{"compound": "In₁₀Sn₄Bi", "space_group": "I4/m", "system": "Si dopant on an In site (Si_{In}) (8-fold site), 1/20 substitution", "method": "LDA", "remark": "doubtful: it includes the strain energy of another functional's geometry", "substitutional energy [eV]": 0.91}
{"compound": "Sr₂NiGe₂", "space_group": "C2/m", "system": "(010) slab, film thickness 6.4 Å", "method": "r²SCAN+SOC", "remark": "doubtful: it includes the strain energy of another functional's geometry", "surface energy σ [J m-2]": 0.94}